rev-vdW-DF2 gives the reaction Hf(N(CH3)2)3(NH)* + H* → Hf(N(CH3)2)2(NH)* + HN(CH3)2* on Hf/N-terminated HfN(100) (remark: this method puts whole depositions too far uphill) a reaction energy (each species adsorbed separately) of 0.92 eV.